[PBEsol on HSE06 geometries] c-silicon, vacancy-F pair (Vac_Si–Fᵢ), charge 0, spin 1/2, about Cs symmetry, nucleus: Si with 4 Si at 2.35 to 2.36 Å, 5.82 Å from the atom with the most spin (remark: the isotropic part lacks core polarization): ²⁹Si Fermi contact term = -23.4 MHz, ²⁹Si anisotropic hyperfine parameter b (with A∥ = a + 2b) = -1.69 MHz